crystal	symmetry	functional	electronic heat capacity coefficient γ_el (r2SCAN functional) [mJ/(mol K²)]
rhombohedral Sc3Zr5N8	R-3m	r2SCAN with the coupling to phonons	14.62